First-principles data

The (100) surface plane of ZrPtSi2 (Pmn21, orthorhombic) (4.1 Å thin film) was studied in DFT (PBEsol), where its density of states within about 0.2 eV of the Fermi level equals 0.475 states/eV per atom. Within DFT (PBE), SnSi4C5 (Imm2) is found to have a lattice constant a of 3.184 Å, a lattice constant b of 16.00 Å and a lattice constant c of 4.514 Å. Within r2SCAN+D3(BJ)-ATM, NbSnS4 (P2/m, monoclinic) is found to have a density of states within about 0.4 eV of the Fermi level of 0.344 states/eV per atom. The (110) surface plane of ZnTe (F-43m, cubic) (6.4 Å thin film) was studied in DFT-LDA, where its mean distance to the nearest neighbour equals 2.547 Å, its distance between the film's outermost nuclei equals 4.572 Å and its shortest distance between two atoms equals 2.533 Å. Within r2SCANh, the (11-20) surface plane of delafossite CuInO2 (9.9 Å thin film) is found to have a calculated band gap of 1.22 eV. Within DFT-LDA, TlInAl2Br8 (P-1) (remark: doubtful: it includes the strain energy of another functional's geometry) is found to have an energy of mixing from TlAlBr4 and InAlBr4 in the C2/m structure of 0.098 meV/atom. A neutral hydrogen interstitial (H_i) in Zn2SiO4 phase II (28-atom supercell, elemental reference states) was studied in WC, where its formation energy equals 1.73 eV. Within DFT (PBE), a neutral sulfur vacancy (V_S) (4-fold site) in AgScS2 (R3m, rhombohedral) (28-atom supercell, elemental reference states) is found to have a formation energy of 2.69 eV.